{"compound": "Li2BeSiS4", "space_group": "I-4", "method": "r2SCAN", "bulk modulus [GPa]": 54}